Computed values

- 4H-SiC (P63mc), Mg on Si's site, on the quasi-cubic site of Si, net spin 1 μB at charge -1 and 0 μB at charge -2: HSE06 hybrid DFT (remark: from an extrapolated curve; such barriers missed their lab check, and real ones can be far lower) classical hole capture barrier at charge -2 from the configuration coordinate diagram 0.72 eV
- an adlayer of CH on Co(0001), 0.85 nm² cell: rev-vdW-DF2 (remark: not checked against measurements; the program warned about an electronic state) mean reaction energy per adsorbate for forming the adlayer from CH4(g) and H2(g), at 9.4 nm⁻² 0.97 eV, mean reaction energy per adsorbate for forming the adlayer from CH4(g) and H2(g), at 11.8 nm⁻² 1.08 eV
- gaseous Bi(SMe)3: PBE0-D3(BJ) total dipole moment 1.74 D, highest occupied molecular orbital (HOMO) energy -6.61 eV, calculated E_LUMO − E_HOMO 5.16 eV, zero-point vibrational energy 306.1 kJ mol⁻¹, standard molar entropy at 298 K 488 J/(mol K), strongest infrared absorption peak, harmonic wavenumber 3054 cm-1
- bare AlN(10-10), ordered monolayer of the thiol C8H18S (R-SH → RS* + H*, R = octyl, H* on a surface anion), 4.32 molecules per nm², 2 per cell: rev-vdW-DF2 number of gauche defects in the tails 0 per cell, mean number of adsorbate–substrate bonds 1.5 per molecule, average S(molecule)–Al(surface) bond distance 2.39 angstrom
- Pb-doped, O-deficient tetragonal ZrO2 (P42/nmc) with Pb on 9.38% of cation sites and compensating vacancies on 4.69% of O sites, cell and ions relaxed to zero stress, single Zr29Pb3O61 SQS cell: r2SCAN meta-GGA (remark: the same calculation in r2SCAN+rVV10 missed its lab check; the tetragonal cell is distorted, and is tetragonal only on average) direction-averaged clamped-strain static permittivity 32.6, smallest eigenvalue of the static εr tensor at zero strain change 26.7, intermediate principal low-frequency dielectric constant at constant strain, ionic plus electronic 33.0, ε_max^S (static, largest principal value) 38.2
- OH-terminated amorphous SiO2 (4.1 OH nm⁻²), band of the symmetric C-H stretch of CH3 bonded to N (2 modes per cell) at the reacting site after the step O-H* + SiMe2(NMe2)2 → O-SiMe(NMe2)2* + CH4, cell area 1.5 nm²: r2SCAN+rVV10 (remark: such values missed their lab check in r2SCAN+rVV10; one small patch, and a learned potential made the glass; the product may have lower forms) intensity-weighted band centre (harmonic) 2976 cm-1, anharmonic vibrational frequency in the Morse approximation 2841 cm-1, harmonic wavenumber with deuterium substituted for hydrogen 2145 cm-1
- CuAl(310) (C2/m), outer planes as cut: Cu/Cu/Al/Al at depths of 0.0/0.3/0.6/0.7 Å, axes: 12.1 × 4.1 × 6.9 Å: rev-vdW-DF2 (remark: not checked against measurements) surface energy σ (at mid-range chemical potentials) 1.61 J/m^2, surface energy σ (Al-poor limit) 1.59 J/m^2, surface energy σ (Al-rich limit) 1.62 J/m^2
- silver (Ag) (Fm-3m), F bound to a monovacancy, fluorine with 12 Ag in its first coordination shell: r2SCAN meta-GGA (remark: not checked against measurements; it has a very soft mode at the vacancy, so its vibrations are rough) interstitial F–vacancy binding energy including zero-point energy (positive = attractive) 1.31 eV
- the reaction cyclo[C(CHCH)CCCHCHCH]* + O* → cyclo[C(CHC)CCCHCHCH]* + OH* on Mo(321): harmonic transition-state theory on optB88-vdW//rev-vdW-DF2 (remark: the same calculation in rev-vdW-DF2 missed its lab check on barriers) log10 of the forward rate constant in site⁻¹ s⁻¹ at 200 °C and unit coverages 2.0, log10 of the forward rate constant in site⁻¹ s⁻¹ at 300 °C and unit coverages 4.0, log10 of the forward rate constant in site⁻¹ s⁻¹ at 400 °C and unit coverages 5.3, log10 kb (s⁻¹ per site, unit coverages) at 300 °C 6.0
- HfCl4 adsorbed on bare rutile-phase SnO2(110), 0.78 intact molecules per nm²: ωB97M-V//r2SCAN+rVV10 (remark: not checked against measurements; partly dissociated, with a bond stretched by over 18%; depends on the slab's thickness; at best metastable, as a reacted form is lower in r2SCAN+rVV10) adsorption energy E_ads (negative = exothermic) -3.54 eV
- cyclo[C(C(CH2)2)CH(O)CHC(CH)CHCH]* → cyclo[C(C(CH2)2)CH(O)CHC(C)CHCH]* + H* on Ru(0001): r2SCAN+rVV10//rev-vdW-DF2 (remark: not checked against measurements) ΔE_rxn (species adsorbed separately) -0.30 eV
- amorphous In-Zn oxide (In:Zn = 1:3), In atom (neighbours O at 2.07, 2.11, 2.11, 2.14 and 2.44 Å; nearest metal Zn at 2.93 Å; 4.7 Å from the defect) at an O vacancy (charge +1; the missing O was bonded to 2 In and 1 Zn; nearest metals Zn at 1.8 Å, In at 2.2 Å, In at 2.3 Å, Zn at 3.2 Å and Zn at 3.3 Å): HSE06 on r2SCAN geometries (remark: a learned potential made the glass; it may ionize in a larger cell; this form is never the stable one in HSE06) integrated s spin density within the atom's PAW sphere 0.007 electrons, np↑ − np↓ within the atomic PAW sphere 0.004 electrons, d contribution to the atomic spin moment inside the PAW sphere 0.000 electrons
- freestanding ZrO2 membrane with (111) faces and 5 cation layers, derived from the polar oIII polymorph (Pca2_1), clean slab at +1.5% equibiaxial strain, polar axis along [001]: PBEsol on r2SCAN+rVV10 geometries (remark: not checked against measurements) energy of the equally strained parent crystal relative to the unstrained bulk monoclinic (P21/c) phase 73.2 meV per cation, E_vac at the face with positive polarisation charge referenced to E_vac at the face with negative polarisation charge -1.07 eV
- Si-N bond breaking by acid hydrolysis (H3O⁺ in water, Si3N4 cluster model Si(NH2)2F-NHSiH3), 1 further explicit water, etchant at 1 mol/L, associative path: r2SCAN-D4/SMD//B3LYP-D4 (remark: this method missed its lab check; with so few waters the separated reactants lie too high, so the etchant seems too reactive) Gibbs energy change ΔG for forming the prereaction complex from the separated reactants at 25 °C -20.4 kJ mol⁻¹, G(TS1) − G(separated reactants) for Si–O formation at 25 °C -10.5 kJ mol⁻¹, ΔG(INT1, adduct) at 25 °C relative to separated reactants -34.4 kJ mol⁻¹, ΔG‡ of TS2 (2 H transfers) measured from the separated reactants at 25 °C -16.5 kJ mol⁻¹, relative Gibbs energy of the adduct INT2 (25 °C, separated reactants as zero) -95.8 kJ mol⁻¹, Gibbs energy at 25 °C of the third activated complex (formation of the Si–O bond and transfer of hydrogen) taking the separated reactants as zero -29.7 kJ mol⁻¹
- free-standing rhombohedral (R3) HfO2(111) slab with 5 cation layers, indexing cell: 5.1 × 5.1 × 5.1 Å, positive face: added F⁻, negative face: F replacing O, coverage per face: 1 per 44 Å² cell: r2SCAN+rVV10 (remark: not checked against measurements; it may have no barrier to the lower form; only metastable) separation of cation layers 1 and 2 (layer 1 at the face with positive polarization charge) 2.968 angstrom, separation of cation layers 2 and 3 (layer 1 at the face with positive polarization charge) 2.984 angstrom, separation of cation layers 3 and 4 (layer 1 at the face with positive polarization charge) 3.010 angstrom, separation of cation layers 4 and 5 (layer 1 at the face with positive polarization charge) 2.946 angstrom
- the reaction C2H4* → 2 CH2* on Rh(211): RPBE//rev-vdW-DF2 forward activation barrier from the adsorbed reactant 1.11 eV, transition-state level on the energy profile, with the gas-phase reactant as zero 0.18 eV
- β-Si3N4(10-10) surface with 4.5 NH2/nm² and 4.5 NH/nm², reaction NH2* + H2S → SH* + NH3 (surface group's replacement), 1.32 nm² surface cell: rev-vdW-DF2//r2SCAN+rVV10 (remark: not checked against measurements) adsorption energy before reaction (negative if bound) -0.44 eV, energy of reaction between isolated reactants and isolated products 0.19 eV, reaction energy from separated reactants to separated products, best site found 0.06 eV, reaction energy ΔE, separated reactants → adsorbed products (before desorption) -0.21 eV, desorption energy of the gaseous product 0.40 eV
- the gas-phase dissociation BH2Et → BHEt + H: B2GP-PLYP-D3(BJ)//ωB97X-D3(BJ) (remark: not checked against measurements) BDE at 0 K 4.36 eV
- dissociative electron attachment to gas-phase GeO yielding O⁻ and Ge: PBE0-D3(BJ)//ωB97X-D3(BJ) (remark: not checked against measurements; an atom's spin-orbit lowering may be too small) thermodynamic threshold energy at 0 K 5.09 eV
- Si(100)-(2×1) with H-Si-Si-H surface dimers, reaction Si-H* + SiH2(NEt2)2 → Si-SiH2(NEt2)* + HNEt2 (ligand exchange on a hydrogen-ended surface), 1.18 nm² surface cell: ωB97M-V//r2SCAN+rVV10 (remark: not checked against measurements; a higher saddle may lie on the way; a lower path may exist; crowded by its periodic images; the saddle covers only part of the step; the saddle may be that of another motion) Ea from the adsorbed state 1.10 eV, saddle-point energy relative to the separated reactants 0.32 eV, energetic span δE, max(Ej − Ei) with state j after state i, desorption included 1.10 eV
- amorphous In-Ga-Zn-O (In:Ga:Zn = 1:1:2), 16 non-hydroxyl O atoms (those within 4 Å of the defect) at an O vacancy holding two H (charge +2; as one H on metal and a hydroxyl; the missing O was bonded to 2 In and 2 Zn; nearest metals In at 2.0 Å, Zn at 2.5 Å, In at 2.8 Å, Zn at 3.1 Å and Zn at 3.5 Å): r2SCAN meta-GGA (remark: not checked against measurements; a learned potential made the glass; without the cell's charged background, about 0.2 eV higher per unit of positive charge) mean initial-state ΔEB(O 1s) relative to the same atoms with no defect 0.19 eV
- amorphous Ga-Zn oxide (Ga:Zn = 1:5), Ga atom (bonded to 4 O at 1.80 to 1.87 Å) (the higher in coupling of 2 such), defect-free, quenched sample 1: r2SCAN meta-GGA (remark: such values missed their lab check; a learned potential made the glass) ⁷¹Ga quadrupolar coupling constant C_Q 15.9 MHz, quadrupolar asymmetry parameter ηQ 0.22
- GaN(0001), with three Cl for every four top Ga atoms, etch step *GaCl + *N + HF(g) + H2O(g) → *GaCl-F + *N-H + H2O(g) (HF splitting its H-F bond over GaCl and N, with H2O as the proton's relay), initial first coordination shell of one N: four Ga neighbors at 1.93, 1.94, 1.95, 1.98 Å, in-plane cell area 1.05 nm²: ωB97M-V//r2SCAN+rVV10 (remark: not checked against measurements; a higher saddle may lie on the way; other bonds change too; the polar slab has an unscreened field; the product isn't quite the equation's; the saddle covers only a later part of the step; the saddle covers only part of the step) ETS − E_products(ads) 1.00 eV
- B4 zinc oxide, Ga–vacancy defect pair (Ga_Zn–V_Zn), charge +1, spin 1, about Cs symmetry, nucleus: O with 4 Zn at 1.95 to 1.99 Å, 3.02 Å from the atom with the most spin, mean of 2 alike: r2SCAN on HSE06 geometries CQ(¹⁷O) -0.74 MHz, Voronoi spin population of the atom 0.048 electrons
- amorphous In-Ga-Zn-O (In:Ga:Zn = 1:3:6), O atom (bonded to 1 In, 2 Ga and 1 Zn; to 1 In and 2 Ga without the defect; 3.69 Å from the defect) at an O vacancy (charge +2; the missing O was bonded to 2 In, 1 Ga and 1 Zn; nearest metals In at 2.0 Å, Zn at 2.2 Å, Ga at 2.3 Å, In at 2.7 Å and Zn at 3.3 Å): r2SCAN meta-GGA (remark: not checked against measurements; a learned potential made the glass; includes a lasting rearrangement of the glass; without the cell's charged background, about 0.2 eV higher per unit of positive charge; with the core hole its sign may differ) O 1s binding energy shift in the initial-state approximation, relative to the O mean in the pristine film 0.40 eV, initial-state O 1s core-level shift (CLS) from the same atom's binding energy in the pristine structure 0.42 eV
- CHC(CF3)O adsorbed on Ir(211): RPBE//rev-vdW-DF2 (remark: the same calculation in rev-vdW-DF2 missed its lab check) E_form using CH4, H2O, HF and H2 gases as references 5.62 eV
- first transition state in SiBN hydrolysis in liquid water, modeled as Si-N bond breaking in the Si(OH)3-NHBH2 cluster, 3 further explicit waters, in pure water, associative path; at this point: Si-O forms and 2 H transfers: ωB97M-V/SMD//B3LYP-D4 Wiberg bond index of the Si–N bond to the leaving group 0.65, q_IAO(central Si) 1.84 e, intrinsic atomic orbital (IAO) charge of the departing nitrogen -0.94 e, Wiberg bond index of the forming Si–O bond 0.51
- reaction Mo((CH3)3CN)2(N(CH3)2)N* + H* → Mo((CH3)3CN)2N* + HN(CH3)2* on Mo/N-terminated β-Mo2N(001): optB88-vdW//rev-vdW-DF2 (remark: the same calculation in rev-vdW-DF2 missed its lab check; the program warned about an electronic state) activation barrier with respect to the separately adsorbed reactants 1.52 eV
- the aqueous cleavage of the Si-Si bond of Si(SiH3)(OH)F-SiH3 (a cluster model of silicon) by HF2⁻, 3 further explicit waters, etchant at 1 mol/L, associative path: B3LYP-D4/C-PCM (remark: this method missed its lab check) rise in G at 25 °C evaluated between the same two points as the ωB97M-V barrier 75.5 kJ mol⁻¹
- single gas-phase pair of neutral Br and Pb atoms, collision: head-on, energy: CM frame, electronic state: lowest found: scalar-relativistic Hartree-Fock (remark: not checked against measurements; lacks spin-orbit coupling, which matters here) minimum internuclear distance at a collision energy of 1 eV 2.069 angstrom, minimum internuclear distance at a collision energy of 3 eV 1.968 angstrom, minimum internuclear distance at a collision energy of 10 eV 1.771 angstrom, minimum internuclear distance at a collision energy of 30 eV 1.524 angstrom, minimum internuclear distance at a collision energy of 100 eV 1.223 angstrom
- the gas-phase reaction SiH3N(C(CH3)(NCH(CH3)2))(CH(CH3)2) → SiHN(C(CH3)(NCH(CH3)2))(CH(CH3)2) + H2: RPBE//PBE0-D3(BJ) (remark: the same calculation in ωB97M-V missed its lab check on main-group barriers) single-step activation enthalpy at 298 K 199.6 kJ mol⁻¹
- IGZO (InGaZnO4) (P2/m), Si–O defect pair (Si_Ga–O_i), Ga and Zn ordered in rows, charge 0, spin 1/2, about C1 symmetry, nucleus: O with 1 Si at 1.70 Å and 1 Ga at 1.83 Å, 2.02 Å from the atom with the most spin: DD-PBE0 on HSE06 geometries (remark: this charge is never the stable one) isotropic hyperfine parameter a for ¹⁷O -70.5 MHz, anisotropic ¹⁷O hyperfine coupling constant b (A∥ = a + 2b) -71.6 MHz, CQ(¹⁷O) 7.30 MHz, Voronoi spin population of the atom 0.421 electrons